First-principles data

(0001) surface of β-Si3N4 with 6.0 OH and 6.0 NH groups per square nanometre, reaction Ru(chd)(CO)3 → Ru(chd)(CO)2* + CO (Ru(chd)(CO)3 = tricarbonyl(1,3-cyclohexadiene)ruthenium), 1.50 nm² supercell, gas pressure 10 Pa
functional: transition-state theory on r2SCAN+rVV10
remark: this method missed its lab check on sticking probabilities; the slab has a lower form
Arrhenius activation energy of the reaction from the adsorbed state (250 °C): 1.52 eV
log10 of the prefactor of the reaction from the adsorbed state in s⁻¹ (250 °C): 13.2
log10 of the rate constant of the reaction from the adsorbed state in s⁻¹ (250 °C): -1.4
log10 of the reverse rate constant in s⁻¹ (250 °C): 10.6
log10 of the reaction probability per collision (250 °C): -13.9

a-HfO2 (6.7 OH/nm²), reaction O-H* + HfCp(OMe)3 → O-Hf(C5H5)(OMe)2* + MeOH (HfCp(OMe)3 = (cyclopentadienyl)trimethoxohafnium), 1.19 nm² supercell, gas pressure 10 Pa
functional: transition-state theory on optB88-vdW//r2SCAN+rVV10
remark: r2SCAN+rVV10 missed its lab check on sticking probabilities; one patch of a glass that a learned potential made
Arrhenius activation energy of the reaction from the adsorbed state (250 °C): 0.72 eV
log10 of the rate constant of the reaction from the adsorbed state in s⁻¹ (250 °C): 6.8
log10 of the reaction probability per collision (250 °C): 0.0

a-SiO2 (4.1 OH/nm²), reaction O-H* + MoOCl4 → O-MoOCl3* + HCl at a full inhibitor layer of bis(dimethylamino)dimethylsilane (bound by SiMe2(NMe2)2 + H* → SiC4H12N* + C2H7N; 2.1 per nm²), 1.45 nm² supercell, gas pressure 10 Pa
functional: transition-state theory on optB88-vdW//r2SCAN+rVV10
remark: not checked against measurements; one patch of a glass that a learned potential made; the adsorbed precursor is ionized, so this holds only at about one per cell; the slab has a lower form; with estimated vibrations
Arrhenius activation energy of the reaction from the adsorbed state (400 °C): 1.25 eV
log10 of the rate constant of the reaction from the adsorbed state in s⁻¹ (400 °C): 2.5

clean W(110), reaction HfCp(OMe)3 → C8H13HfO3* + H* (by C-H scission; HfCp(OMe)3 = (cyclopentadienyl)trimethoxohafnium) at a full inhibitor layer of aniline (bound by aniline → C6H6N* + ½ H2; 2.0 per nm²), less one molecule per cell,, 1.48 nm² supercell, gas pressure 10 Pa
functional: transition-state theory on optB88-vdW//r2SCAN+rVV10
remark: not checked against measurements; with estimated vibrations
Arrhenius activation energy of the reaction from the adsorbed state (250 °C): 0.72 eV
log10 of the rate constant of the reaction from the adsorbed state in s⁻¹ (250 °C): 6.1
log10 of the reverse rate constant in s⁻¹ (250 °C): 3.4
log10 of the reaction probability per collision (250 °C): 0.0

clean Ru(0001), reaction Hf(NMe2)4 → C8H23HfN4* + H* (by C-H scission; Hf(NMe2)4 = tetrakis(dimethylamido)hafnium) at a full inhibitor layer of HCOOH (bound by HCOOH → CHO2* + ½ H2; 7.6 per nm²), less one molecule per cell,, 1.57 nm² supercell, gas pressure 10 Pa
functional: transition-state theory on optB88-vdW//r2SCAN+rVV10
remark: not checked against measurements; the inhibitors move aside, over an unknown barrier; with estimated vibrations
Arrhenius activation energy of the reaction from the adsorbed state (250 °C): 0.36 eV
log10 of the rate constant of the reaction from the adsorbed state in s⁻¹ (250 °C): 5.1
log10 of the reverse rate constant in s⁻¹ (250 °C): 7.1
log10 of the reaction probability per collision (250 °C): -4.6

clean Mo(110), reaction ZnEt2 → C4H9Zn* + H* (by C-H scission; ZnEt2 = diethylzinc), 1.12 nm² supercell, gas pressure 10 Pa
functional: transition-state theory on optB88-vdW//r2SCAN+rVV10
remark: r2SCAN+rVV10 missed its lab check on sticking probabilities; with estimated vibrations
Arrhenius activation energy of the reaction from the adsorbed state (250 °C): 0.18 eV
log10 of the rate constant of the reaction from the adsorbed state in s⁻¹ (250 °C): 11.6
log10 of the reaction probability per collision (250 °C): 0.0

clean TiN(100), reaction [C4H10O3Si]H* + MoO2Cl2 → [C4H10O3Si]MoOCl2(OH)* at a full inhibitor layer of butyltrihydroxysilane (bound by Si(nBu)(OH)3 → SiC4H11O3* + ½ H2; 5.6 per nm²), less one molecule per cell,, 1.78 nm² supercell, gas pressure 10 Pa
functional: transition-state theory on r2SCAN+rVV10
remark: not checked against measurements; from a constrained structure, not a true saddle; the rate leaves out the wait in a deeper state, so may be far too fast; the top may be a constrained point on the way into the layer; with estimated vibrations
Arrhenius activation energy of the reaction from the adsorbed state (400 °C): 0.73 eV
log10 of the prefactor of the reaction from the adsorbed state in s⁻¹ (400 °C): 14.8
log10 of the rate constant of the reaction from the adsorbed state in s⁻¹ (400 °C): 9.3
log10 of the reverse rate constant in s⁻¹ (400 °C): 2.2
log10 of the forward rate per site in s⁻¹, ignoring the reverse reaction (400 °C): 2.7

clean Cu(111), reaction EtOH → OEt* + H* (by O-H scission; EtOH = ethanol), 0.88 nm² supercell, gas pressure 10 Pa
functional: transition-state theory on rev-vdW-DF2//r2SCAN+rVV10
remark: this method missed its lab check on sticking probabilities
Arrhenius activation energy of the reaction from the adsorbed state (250 °C): 0.99 eV
log10 of the rate constant of the reaction from the adsorbed state in s⁻¹ (250 °C): 3.4
log10 of the reverse rate constant in s⁻¹ (250 °C): 3.3
log10 of the reaction probability per collision (250 °C): -9.0

amorphous TiO2 with 4.1 OH per nm², reaction O-H* + Ru(PhEt)(Et-chd) → O-Ru(PhEt)(Et-chd·H)* (Ru(PhEt)(Et-chd) = (1-ethyl-1,4-cyclohexadiene)(ethylbenzene)ruthenium), 1.46 nm² cell, gas at 10 Pa
functional: transition-state theory on HSE06-D3(BJ)//r2SCAN+rVV10
remark: r2SCAN+rVV10 missed its lab check on sticking probabilities; a higher saddle may lie on the way; a lower path may exist; crowded by its periodic images; one patch of a glass that a learned potential made; the saddle covers only part of the step
Arrhenius activation energy of the reaction from the adsorbed state (250 °C): 0.83 eV
log10 of the rate constant of the reaction from the adsorbed state in s⁻¹ (250 °C): 3.9
log10 of the forward rate per site in s⁻¹, ignoring the reverse reaction (250 °C): 3.6

hydroxylated m-ZrO2(-111) surface (4.5 bridging OH/nm²), reaction C5H7O2* + H2 → Hacac + H* at a full inhibitor layer of acetylacetone (enol) (bound by Hacac + OH* → C5H7O2* + H2O; 3.0 per nm²), 1.33 nm² supercell, gas pressure 10 Pa
functional: transition-state theory on HSE06-D3(BJ)//r2SCAN+rVV10
remark: r2SCAN+rVV10 missed its lab check on layers' densities and losses
Arrhenius activation energy of the reaction from the adsorbed state (250 °C): 2.22 eV
log10 of the rate constant of the reaction from the adsorbed state in s⁻¹ (250 °C): -9.6
log10 of the reverse rate constant in s⁻¹ (250 °C): 11.7
log10 of the reaction probability per collision (250 °C): -23.9

a-Al2O3 (7.2 OH/nm²), reaction O-H* + MoCl5 → O-MoCl4* + HCl at a full inhibitor layer of butyl(dimethylamino)dimethylsilane (bound by SiMe2(nBu)(NMe2) + H* → SiC6H15* + C2H7N; 2.7 per nm²), less one molecule per cell,, 1.11 nm² supercell, gas pressure 10 Pa
functional: transition-state theory on optB88-vdW//r2SCAN+rVV10
remark: not checked against measurements; an unconfirmed saddle; one patch of a glass that a learned potential made; the reference layer relaxed to a lower form; the slab has a lower form; with estimated vibrations
Arrhenius activation energy of the reaction from the adsorbed state (400 °C): 1.13 eV
log10 of the rate constant of the reaction from the adsorbed state in s⁻¹ (400 °C): 4.7
log10 of the reaction probability per collision (400 °C): -4.3